Calculated properties

| Crystal | Space group | Case | Method | Remark | dNN(W–Se) at q = +4 [Å] | dNN(W–Se) at q = +3 [Å] |
|---|---|---|---|---|---|---|
| rock-salt lead monoselenide | Fm-3m | interstitial W (Wᵢ) | HSE06 | this charge state isn't settled | 2.44 | 2.44 |